Task: estimate the r2SCAN meta-GGA result for an O atom (bonded to 3 Ga; 2.66 Å from the defect) at interstitial H (charge +1; as a hydroxyl; nearest metals Ga at 2.3 Å, Ga at 2.6 Å, In at 2.8 Å, In at 3.1 Å and In at 3.1 Å) in InGaZnO₄ quenched into the amorphous state at 3 K ps⁻¹ (remark: such values missed their lab check; a learned potential made the glass).
Answer: ¹⁷O quadrupolar coupling constant C_Q 5.48 MHz and asymmetry parameter of the nuclear quadrupole interaction 0.30